Zr3Al2SiN in Fd-3m, No. 227, (111) surface plane; DFT (r2SCAN); specific surface energy 1.42 J/m^2
CuGaGeSiAs2P2 in P1, No. 1, (102) surface plane; DFT (r2SCAN) (remark: may be polar); specific surface energy 0.86 J/m^2
CdZnI4 in I4_1cd, No. 110, (100) surface plane; DFT (r2SCAN); specific surface energy 0.11 J/m^2
CoNiBe2 in Fm-3m, No. 225, (100) surface plane, no spin; DFT (r2SCAN); specific surface energy 2.99 J/m^2
CdSn2O5 in C2/c, (10-1) surface; r2SCAN+rVV10; specific surface energy 1.42 J/m^2
K2NaAgAl4S8 in P2_1/c, No. 14, (101) surface plane; r2SCAN+rVV10; specific surface energy 0.68 J/m^2
WMo6 in R-3m, No. 166, (10-10) surface plane; r2SCAN+D4; specific surface energy 3.45 J/m^2
CaLaCo2H6 in Fm-3m, (110) surface; DFT (r2SCAN); specific surface energy 0.70 J/m^2
Zn4B6O13 in I-43m, No. 217, (111) surface plane; DFT (PBEsol) (remark: may be polar); specific surface energy 1.28 J/m^2
BaIn4Se7 in Pc, (001) surface; DFT (r2SCAN) (remark: may be polar); specific surface energy 0.40 J/m^2
MgBeSe2 in I-42d, (110) surface; DFT (r2SCAN); specific surface energy 0.51 J/m^2
NaMnInF6 in P4_2nm, No. 102, (100) surface plane; r2SCAN+U; specific surface energy 0.70 J/m^2
AgCdSCl in P4/mmm, No. 123, (210) surface plane; DFT (r2SCAN); specific surface energy 0.25 J/m^2
CdSnAsP in I2_12_12_1, No. 24, (012) surface plane; r2SCAN+rVV10; specific surface energy 0.77 J/m^2
CaLa2Se4 in I-42d, (213) surface; DFT (r2SCAN); specific surface energy 0.64 J/m^2
Be4SiAs2Se3 in I-4m2, (101) surface; DFT (r2SCAN) (remark: may be polar); specific surface energy 0.82 J/m^2